{"formula": "AlGa3P2Bi2", "sg": "C2", "xc": "rev-vdW-DF2", "remark": "doubtful: it includes the strain energy of another functional's geometry", "mixing enthalpy with respect to I-42d Al2PBi and I-42d Ga2PBi [meV per atom]": 2.279}